Calculated properties

Calculations on the reaction Al(dmap)(CH3)2* → Al(CH3)2* + dmap* on Al/Cu-terminated η2-CuAl(001) (axes b < c < a) (dmap: 1-dimethylamino-2-propoxide) with optB88-vdW//rev-vdW-DF2 (remark: this method puts whole depositions too far uphill) yield a reaction energy (each species adsorbed separately) of 0.29 eV.
Calculations on the reaction SiH2* → SiH* + H* (further dissociation; following SiH4 → SiH3* + H* and then SiH3* → SiH2* + H*; the grafted Si is bonded to three Cu of the surface) on clean (111) surface of Cu (0.88 nm² surface cell) with rev-vdW-DF2//r2SCAN+rVV10 (remark: not checked against measurements) yield a reaction energy of 0.00 eV and a reaction energy (to the product, at the best site found) of -0.08 eV.
Calculations on the surface step ZrI4* + SiI3* → ZrI3* + SiI4* at the Si-terminated (021) surface of ZrSi2 (axes c < a < b) with RPBE//rev-vdW-DF2 (remark: this method puts whole depositions too far uphill) yield a reaction energy (each species adsorbed separately) of 0.51 eV.
With rev-vdW-DF2, we obtain for the surface reaction CHC(C)OH_ads → CHC(C)O_ads + H_ads on single-crystal Ir(100) (remark: not checked against measurements) a reaction energy (each species adsorbed separately) of -0.08 eV.
Calculations on cleavage of fluorine from surface-bound Al(C2H5)2F, with Al(C2H5)2 and F both staying adsorbed, on NiAl(100) terminated by aluminum with r2SCAN+rVV10//rev-vdW-DF2 (remark: this method puts whole depositions too far uphill) yield a reaction energy (each species adsorbed separately) of -0.06 eV.
With r2SCAN on r2SCAN+rVV10 geometries, we obtain for the reaction In-O + NH3 → In-NH2 + H-O of one molecule with one In-O bond in a-In2O3 (for one 2.15 Å In–O linkage taken as typical, its attacked In having 5 bonds to O and its outgoing O bridging 4 In at 99°, 102° and 107° to the linkage) (remark: the same calculation in r2SCAN+rVV10 missed its lab check on reaction energies; a learned potential made the glass; other bonds change too; the search is unsure in glasses with a metal; the attacked bond doesn't fully break) a reaction energy (from the free gas and the empty glass, negative if favourable) of 1.87 eV.
Calculations on the reaction In(CH3)3(g) + H* → In(CH3)2* + CH4(g) (exchange with a surface group; the molecule's C atom bonds to the surface group's H atom, and the rest of the molecule stays on the surface) at a surface In atom on H-covered InN(0001) (H on three top atoms in four, 1.30 nm² cell) with RPBE//r2SCAN+rVV10 (remark: not checked against measurements; a carrier lies partly on the slab's underside; other bonds change too; the product isn't quite the equation's) yield a reaction energy (from the separated reactants to the adsorbed products, before desorption) of -0.75 eV.
With r2SCAN+rVV10//rev-vdW-DF2, we obtain for the bond-breaking step that turns adsorbed HCN into adsorbed CH plus nitrogen adatom on Si/Ti-terminated Ti5Si3(0001) (remark: not checked against measurements; run without spin, with rev-vdW-DF2's change with spin added; the program warned about an electronic state; an adsorbed atom has sunk below the surface) a reaction energy (each species adsorbed separately) of -2.31 eV.
With RPBE//rev-vdW-DF2, we obtain for the elementary step ZrBr2(ads) + H(ads) → ZrBr(ads) + HBr(ads) on D023-ZrAl3(110) (Al termination) (remark: this method puts whole depositions too far uphill) a reaction energy (each species adsorbed separately) of 1.78 eV.
With rev-vdW-DF2, we obtain for the surface reaction POF3_ads → PF3_ads + O_ads on single-crystal Pt(111) (remark: not checked against measurements) a reaction energy (each species adsorbed separately) of -0.02 eV.
Calculations on the Langmuir–Hinshelwood step BH3* + F* → BH2* + HF* on the (0001) surface of Ru precovered with 11.8 F per nm² (surface cell area 1.02 nm²) with r2SCAN+rVV10//rev-vdW-DF2 (remark: not checked against measurements; an adsorbed state may be short-lived) yield a reaction energy (each species adsorbed separately) of -0.89 eV.
Calculations on the Rh(111) surface step HCOOH(a) → COOH(a) + H(a) (1.9 MeCp/nm² preadsorbed) (surface cell area 1.57 nm²) with RPBE//rev-vdW-DF2 (remark: not checked against measurements) yield a reaction energy (each species adsorbed separately) of -0.50 eV.